We ran HSE06 on ruthenium tetraphosphide (No. 14) and found that its calculated Eg (direct) is 2.08 eV. In the lab, RuP4 (r, CdP4 type, P21/c) shows a band gap of 0.38 eV (powder, 300 to 500 K, thermal gap, twice the resistivity activation energy, resistivity vs temperature).
We ran r²SCAN on SrGa2Bi2 (No. 194) and found that its total magnetic moment per atom is 0.00 μB per atom.
When LaZn4 (I4/mmm) is calculated with PBE, the calculated E_gap is 0.00 eV.
When lanthanum sulfide iodide (No. 166) is calculated with r²SCAN, the formation energy from the elements is -2.23 eV/atom.
When LiCrGeO4 (No. 63) is calculated with r2SCAN+U, the largest atomic magnetic moment is 2.42 μB, the net magnetization is 0.00 T and the energy gain of the FM state over the most stable alternative spin configuration is -10 meV per magnetic atom.
We ran r2SCAN+U+rVV10 on Co3CrI8 (C2/m) and found that its formation energy from the elements is -0.34 eV/atom.
We ran r²SCAN on ThTiAsH (No. 129) and found that its formation energy from the elements is -0.95 eV/atom.
When YZrSb (No. 139) is calculated with r²SCAN, the formation energy from the elements is -0.94 eV/atom.
We ran r2SCAN+U on CsFeF5 (No. 71) and found that its largest atomic magnetic moment is 3.24 μB, its net magnetization is 0.00 T and its energy gain of the FM state over the most stable alternative spin configuration is -86 meV per magnetic atom.
We ran r²SCAN on Nb5Ni2Os11 (No. 65) and found that its formation energy from the elements is -0.13 eV/atom.
We ran r²SCAN on KSrCd4 (No. 44) and found that its ρ_calc is 5.35 g/cc, its decomposition energy ΔEd (compound minus competing phases) is 20 meV atom⁻¹, its cohesive energy (E_coh) is 1.37 eV/atom and its DOS at the Fermi level is 0.67 per eV per atom.
When scheelite potassium perrhenate is calculated with PBE, the calculated Eg (direct) is 4.20 eV.